DFT results

crystal, symmetry, case, theory, remark, result
Sc adatom on free-standing monolayer 2H-MoSe2, -, -, r²SCAN+rVV10 with spin–orbit coupling, the same atoms are lower as another defect; such values missed their lab check, charge-state transition level (+/0) referenced to the VBM 0.94 eV; charge-state transition level (+/0) under the CBM 0.52 eV; absolute (+1/0) transition level (vacuum level = 0) -4.54 eV; charge-state transition level (0/−) referenced to the VBM 1.65 eV; charge-state transition level (0/−) under the CBM -0.18 eV; absolute (0/-1) transition level (vacuum level = 0) -3.83 eV
alpha-quartz SiO2, P3221, "Al on Si's site next to a vacancy of O, net spin 1 μB at charge 0 and 0 μB at charge -1", HSE06, one charge is never the lowest (negative U), charge-state transition level (0/−) referenced to the VBM 3.57 eV; charge-state transition level (0/−) under the CBM 4.25 eV
β-Ga2O3, -, "point defect Pb_Ga, Ga site type: 6 × O at mean 2.00 Å, spin polarization 0 μB at q = +1 and 1 μB at q = 0", r2SCAN, one charge is never the lowest (negative U); this method missed its lab check, charge-state transition level (+/0) referenced to the VBM 2.47 eV; charge-state transition level (+/0) under the CBM 0.55 eV
cubic La2O3, Ia-3, interstitial Ti, HSE06, a lower state may be missing; less sure for a partly filled d or f shell; r2SCAN misplaces the host's 4f levels; the host's gap may be too narrow; this method missed its lab check, charge-state transition level (4+/3+) referenced to the VBM 3.06 eV; charge-state transition level (4+/3+) under the CBM 1.88 eV; charge-state transition level (3+/2+) referenced to the VBM 3.54 eV; charge-state transition level (3+/2+) under the CBM 1.40 eV; charge-state transition level (2+/+) referenced to the VBM 3.92 eV; charge-state transition level (2+/+) under the CBM 1.02 eV